Computed values

HSE06 hybrid DFT predicts that tetragonal NdBi₂O₄I (P4/mmm) has a net magnetic moment μ of 0.4 μB/atom.
HSE06 hybrid DFT gives a neutral germanium self-interstitial in hexagonal Sn₆GeO₈ (P6₃mc) (supercell of 30 atoms) a calculated largest gap near E_F of 1.609 eV and a calculated gap between the highest occupied and lowest unoccupied levels of 0.115 eV.